Simulation summary

orthorhombic AsInTeZn [Pmn2_1] was studied in r2SCAN+rVV10, where its theoretical minimum direct band gap equals 0.84 eV.

monoclinic C3La2N6 [C2/m] was studied in HSE06, where its theoretical minimum direct band gap equals 3.83 eV.

Within HSE06, monoclinic CdGaLiMgO4 [P2/m] is found to have a theoretical minimum direct band gap of 4.06 eV.

orthorhombic Al2NiS3 [Cmc2_1] was studied in HSE06, where its theoretical minimum direct band gap equals 1.68 eV.

Within HSE06, rhombohedral As4Ca5Cu2Ga2S2 [R3m] is found to have a theoretical minimum direct band gap of 0.44 eV.

rhombohedral F6InTa [R-3] was studied in HSE06, where its theoretical minimum direct band gap equals 4.92 eV.

Within r2SCAN, rhombohedral RhSe3TlZn [R3m] is found to have a theoretical minimum direct band gap of 1.01 eV and a theoretical Eg^SOC of 0.15 eV.

Within HSE06, SrCa3CdO5 [Immm] is found to have a theoretical minimum direct band gap of 2.94 eV.

Within HSE06, Na11Nb4O16 [C2/m] is found to have a theoretical minimum direct band gap of 0.29 eV.

Within HSE06, hexagonal MoSeTe [P-6m2] is found to have a theoretical minimum direct band gap of 0.79 eV and a theoretical Eg^SOC of 0.60 eV.

triclinic Al2In7K7S16 [P1] was studied in HSE06, where its theoretical minimum direct band gap equals 2.94 eV.

trigonal Cs2InRhSe2Te2 [P-3m1] was studied in HSE06, where its theoretical minimum direct band gap equals 1.08 eV and its theoretical Eg^SOC equals 0.73 eV.